First-principles data

[DFT (r2SCAN)] Bi2(SeO4)(TeO3)2 [C2/c]: bulk modulus = 36 GPa
[DFT (r2SCAN)] La3AuGe3 [Imm2]: bulk modulus = 72 GPa